Computed values

r2SCAN+rVV10 run on HgBiSb [Cm] finished: crystal density = 9.74 g cm⁻³, E_compound − E_competing phases = 57 meV atom⁻¹, E_coh per atom = 1.96 eV/atom, total DOS at the Fermi energy = 0.29 per eV per atom
r2SCAN run on Pd7AuAs2 [I4/mmm] finished: crystal density = 11.17 g cm⁻³, E_compound − E_competing phases = 30 meV atom⁻¹, E_coh per atom = 4.07 eV/atom, total DOS at the Fermi energy = 0.51 per eV per atom
r2SCAN run on Pr2O2S [P-3m1] finished: crystal density = 5.97 g cm⁻³, E_compound − E_competing phases = -128 meV atom⁻¹; vs lab value: density 6.16 g/cm³ (hexagonal)
r2SCAN+U run on SrZnV(PO4)2 [P-1] finished: crystal density = 4.16 g cm⁻³, E_compound − E_competing phases = 26 meV atom⁻¹
r2SCAN+U run on ZrV3O9 [Cc] finished: crystal density = 2.92 g cm⁻³, E_compound − E_competing phases = 50 meV atom⁻¹
r2SCAN run on PbNiF6 [R-3] finished: crystal density = 5.90 g cm⁻³, E_compound − E_competing phases = -30 meV atom⁻¹, E_coh per atom = 3.76 eV/atom
r2SCAN run on GdCu4In [F-43m] finished: crystal density = 9.34 g cm⁻³, E_compound − E_competing phases = -18 meV atom⁻¹, E_coh per atom = 3.94 eV/atom, total DOS at the Fermi energy = 0.02 per eV per atom
r2SCAN run on SrCaSi4 [P-3m1] finished: crystal density = 2.96 g cm⁻³, E_compound − E_competing phases = 16 meV atom⁻¹, E_coh per atom = 4.17 eV/atom, total DOS at the Fermi energy = 0.16 per eV per atom
r2SCAN run on ZnBe3Te4 [R3m] finished: crystal density = 5.19 g cm⁻³, E_compound − E_competing phases = 22 meV atom⁻¹, E_coh per atom = 3.21 eV/atom
r2SCAN run on InV2O6 [C2/m] finished: crystal density = 5.05 g cm⁻³, E_coh per atom = 5.56 eV/atom
r2SCAN+rVV10 run on Si8Te7S [R3m] finished: crystal density = 4.92 g cm⁻³, E_compound − E_competing phases = 363 meV atom⁻¹, E_coh per atom = 3.47 eV/atom
r2SCAN run on LaMg4Pd [Pmma] finished: crystal density = 4.01 g cm⁻³, E_compound − E_competing phases = 14 meV atom⁻¹, E_coh per atom = 2.84 eV/atom, total DOS at the Fermi energy = 0.70 per eV per atom